RPBE//r²SCAN+rVV10 predicts that the reaction H2S(g) → S(surface) + H2(g) on S-covered Cu(111) at a coverage of 9.1 S atoms/nm², starting from the clean surface (simulation cell with a 0.66 nm² cross-section parallel to the surface) (remark: r2SCAN+rVV10 missed its lab check; a rebuilt layer, which a real surface needn't reach) has a mean reaction energy between zero coverage and this coverage of -0.41 eV.
r²SCAN+rVV10//rev-vdW-DF2 predicts that the surface reaction Al(Me-amd)Cl(ads) → AlCl(ads) + Me-amd(ads) on CoAl(110) with mixed Al/Co termination (Me-amd: N,N'-dimethylacetamidinate) (remark: the same calculation in rev-vdW-DF2 missed its lab check; the slab's lower magnetic state isn't used) has an activation barrier relative to the adsorbed reactant of 0.19 eV.
transition-state theory on r²SCAN+rVV10 predicts that the reaction O-H* + Ru(cymene)(chd) → O-Ru(cymene)(chd·H)* (Ru(cymene)(chd) = (1,3-cyclohexadiene)(p-cymene)ruthenium) at a full inhibitor layer of bis(dimethylamino)dimethylsilane (bound by SiMe2(NMe2)2 + H* → SiC4H12N* + C2H7N; 0.7 per nm²) on methylated amorphous SiO2 (a model of SiOCH), with 2.8 Si-CH3 and 1.4 OH per nm² (1.45 nm² cell, gas at 10 Pa) (remark: not checked against measurements; from a constrained structure, not a true saddle; one patch of a glass that a learned potential made; the slab may have a lower form; with estimated vibrations) has an Arrhenius activation energy Ea with the adsorbed state as initial state, T = 250 °C of 1.88 eV, a log10 of the prefactor of the reaction from the adsorbed state in s⁻¹ at 250 °C of 11.9, a log k (base 10, k in s⁻¹) for the surface reaction from the adsorbed state at 250 °C of -6.2, a log10(k_rev/s⁻¹) at 250 °C of -0.7 and a lg(rf / s⁻¹) per site, reverse reaction excluded, T = 250 °C of -14.1.
r²SCAN+rVV10 gives tetragonal (P42/nmc) Hf0.5Zr0.5O2 with Ce on 6.25% of the cation sites (clamped to the polar phase's (111) plane at +1% biaxial strain, in its own lowest orientation, one quasi-random Hf15Zr15Ce2O64 cell) a mean net Bader charge of Ce of 2.42 e, a mean net Bader charge of Hf of 2.74 e, a mean net Bader charge of Zr of 2.70 e and a mean net Bader charge of O of -1.35 e.
B2GP-PLYP-D3(BJ)//ωB97X-D3(BJ) predicts that the gas-phase dissociative electron attachment e⁻ + SiMe3Br → SiMe3⁻ + Br (remark: not checked against measurements) has a thermodynamic threshold energy at 0 K of 3.52 eV.
PBEsol gives GaLi2 (space group Cmcm, no. 63) (r²SCAN geometry, c < a < b setting) a (ρ₀λ)_a, constant mean free path of 16.4 ×10⁻¹⁶ Ω m², a resistivity–mean free path product for transport along b, constant-λ approximation of 20.0 ×10⁻¹⁶ Ω m², a ρ₀λ product along c (constant mean free path approximation) of 11.5 ×10⁻¹⁶ Ω m² and a ratio λ/⟨σ⟩ of mean free path to direction-averaged conductivity (constant λ) of 15.2 ×10⁻¹⁶ Ω m².
LAK + Landauer transport predicts that the C54 TiSi2(001) / 7 atomic planes of Ti-terminated rock-salt TiN(111) / C54 TiSi2(001) junction (bottom to top, 3:7:3 surface-cell matching, strain up to 3%, close-packed rows rotated by 18° then 18° from one crystal to the next, a < b < c) (remark: the same calculation in r2SCAN missed its lab check on sharp joins of pure metals; an idealized interface) has a specific resistance (resistance × area) of 3.08 fΩ m², a mean electron reflectance of 62.7 % and an area-normalised Landauer conductance, G/A of 0.2035 ×10¹⁵ S/m².
scalar-relativistic r²SCAN predicts that the S–Mo pair (neutral atoms, isolated) (lowest-energy state found, zero impact parameter, as a function of c.m. collision energy) (remark: not checked against measurements) has a turning-point distance for a collision energy of 1 eV of 1.670 angstrom, a turning-point distance for a collision energy of 3 eV of 1.611 angstrom, a turning-point distance for a collision energy of 10 eV of 1.472 angstrom, a turning-point distance for a collision energy of 30 eV of 1.279 angstrom, a turning-point distance for a collision energy of 100 eV of 1.021 angstrom and a turning-point distance for a collision energy of 300 eV of 0.784 angstrom.